formula & case & method & remark & summed IAO partial charge of the outer waters [e] \\
\hline
CoF₂(OH)(H₂O)₃⁻ (aq) & octahedral structure, 2S + 1 = 4 & ωB97M-V/SMD//B3LYP-D4 with 12 explicit outer waters & - & -0.36 \\
dication [Ru(C₆H₄NO₂)(H₂O)₄]²⁺ in water & octahedral, doublet, ligand bound by 1 carboxyl O and 1 ring N; ligand, in any protonation state: picolinate & ωB97M-V/SMD//B3LYP-D4 with 12 explicit outer waters & - & 0.64 \\
aqueous-phase [Ce(C₅H₇O₂)(OH)(H₂O)₅]+ & dodecahedral, doublet, ligand bound by 2 carbonyl O; ligand, in any protonation state: acetylacetonate & ωB97M-V/SMD//B3LYP-D4 with 12 explicit outer waters & - & 0.07 \\
aqueous-phase [Cu(H₂PO₄)(H₂O)₄]+ & square pyramidal, doublet, ligand bound by 1 phosphoryl O, protonated at phosphoryl O ×2; ligand, in any protonation state: phosphate & ωB97M-V/SMD//B3LYP-D4 with 12 explicit outer waters & - & 0.47 \\
dication [InF(H₂O)₅]²⁺ in water & singlet with an octahedral ligand arrangement & ωB97M-V/SMD//B3LYP-D4 with 12 explicit outer waters & - & 0.70 \\
aqueous [VO2(C2H4NO2)(H2O)] & trigonal bipyramidal, singlet, ligand bound by 1 amine N and 1 carboxyl O; ligand, in any protonation state: glycinate & ωB97M-V/SMD//B3LYP-D4 with 12 explicit outer waters & - & 0.06 \\
dication [ZrF₂(H₂O)₆]²⁺ in water & dodecahedral, S = 0 & ωB97M-V/SMD//B3LYP-D4 with 12 explicit outer waters & - & 0.69 \\
water-solvated [Sn(C₂H₆O₇P₂)(H₂O)₂] complex & seesaw, singlet, ligand bound by 2 phosphoryl O, protonated at alcohol O and phosphoryl O ×2; ligand, in any protonation state: 1-hydroxyethane-1,1-diphosphonate & ωB97M-V/SMD//B3LYP-D4 with 12 explicit outer waters & - & 0.04 \\
water-solvated [MoO₂(C₃H₅O₃)(OH)(H₂O)] complex & octahedral, singlet, ligand bound by 1 alcohol O and 1 carboxyl O, protonated at carboxyl O; ligand, in any protonation state: L-lactate & ωB97M-V/SMD//B3LYP-D4 with 12 explicit outer waters & - & 0.15 \\
aqueous species MoO₃(O₂)²⁻ & roughly trigonal bipyramidal, singlet, ligand bound by 2 O; ligand, in any protonation state: peroxide & ωB97M-V/SMD//B3LYP-D4 with 12 explicit outer waters & - & -0.50 \\
aqueous [Ta(O2)2(OH)3]²⁻ & pentagonal bipyramidal, singlet, ligand bound by 4 O; ligand, in any protonation state: peroxide & ωB97M-V/SMD//B3LYP-D4 with 12 explicit outer waters & - & -0.55 \\
MoO₂(C₆H₄O₂)(OH)(H₂O)⁻ (aq) & octahedral, singlet, ligand bound by 2 phenolic O; ligand, in any protonation state: catecholate & ωB97M-V/SMD//B3LYP-D4 with 12 explicit outer waters & - & -0.14 \\
aqueous [Sn(C2O4)(H2O)2] & seesaw, singlet, ligand bound by 2 carboxyl O; ligand, in any protonation state: oxalate & ωB97M-V/SMD//B3LYP-D4 with 12 explicit outer waters & - & 0.07 \\
aqueous-phase [Fe(S₂O₃)(H₂O)₅]+ & octahedral, sextet, ligand bound by 1 S; ligand, in any protonation state: thiosulfate & ωB97M-V/SMD//B3LYP-D4 with 12 explicit outer waters & - & 0.50 \\
aqueous-phase [Cu(C₂H₄N₄)(OH)(H₂O)₃]+ & square pyramidal, doublet, ligand bound by 1 ring N, protonated at ring N; ligand, in any protonation state: 3-amino-1,2,4-triazole & ωB97M-V/SMD//B3LYP-D4 with 12 explicit outer waters & - & 0.11 \\
aqueous species SbF₂(OH)₃²⁻ & roughly square pyramidal, singlet & ωB97M-V/SMD//B3LYP-D4 with 12 explicit outer waters & a species often fell apart among outer waters & -0.69 \\
dication [Ru(HS)(H₂O)₅]²⁺ in water & octahedral, doublet; ligand, in any protonation state: sulfide & ωB97M-V/SMD//B3LYP-D4 with 12 explicit outer waters & - & 0.65 \\
dication [Al(C₃H₃O₄)(H₂O)₄]²⁺ in water & octahedral, singlet, ligand bound by 2 carboxyl O, protonated at carboxyl O; ligand, in any protonation state: malonate & ωB97M-V/SMD//B3LYP-D4 with 12 explicit outer waters & - & 0.77 \\
aqueous species SiO₂(C₂H₅O₂)(OH)²⁻ & tetrahedral, singlet, ligand bound by 1 alcohol O, protonated at alcohol O; ligand, in any protonation state: ethylene glycol & ωB97M-V/SMD//B3LYP-D4 with 12 explicit outer waters & - & -0.74 \\
dication [Ce(NH₃)(OH)(H₂O)₆]²⁺ in water & square antiprismatic, doublet & ωB97M-V/SMD//B3LYP-D4 with 12 explicit outer waters & - & 0.28 \\
HfCl(OH)₄(H₂O)⁻ (aq) & singlet with an octahedral ligand arrangement & ωB97M-V/SMD//B3LYP-D4 with 12 explicit outer waters & - & -0.28 \\
dication [Al(C₆H₅O₂)(H₂O)₄]²⁺ in water & octahedral, singlet, ligand bound by 1 phenolic O and 1 phenolic OH, protonated at coordinated phenolic O; ligand, in any protonation state: catecholate & ωB97M-V/SMD//B3LYP-D4 with 12 explicit outer waters & - & 0.73 \\
aqueous [Ag(CN)2]⁻ & linear, singlet, ligand bound by 2 C; ligand, in any protonation state: cyanide & ωB97M-V/SMD//B3LYP-D4 with 12 explicit outer waters & - & -0.19 \\
aqueous [NbOF4(OH)]²⁻ & octahedral, singlet & ωB97M-V/SMD//B3LYP-D4 with 12 explicit outer waters & - & -0.41 \\